{"formula": "cristobalite-type BPO4", "sg": "I-4", "xc": "r2SCAN", "computed Eg (direct) [eV]": 8.373}
{"formula": "GeSi3", "sg": "P3m1, no. 156", "case": "[0001] axis strained uniaxially by -1%", "xc": "PBEsol", "computed Eg (direct) [eV]": 0.539}
{"formula": "Li2CaPbO4", "sg": "I-42m", "xc": "PBEsol", "direction-averaged hole mass mh (harmonic mean) [m₀]": 3.292, "elastic stiffness c11 [GPa]": 197.0, "elastic stiffness c12 [GPa]": 54.61, "elastic stiffness c13 [GPa]": 46.55, "elastic stiffness c33 [GPa]": 63.47}
{"formula": "TiAlN2", "sg": "P-4m2, no. 115", "xc": "PBE", "compression modulus [GPa]": 190}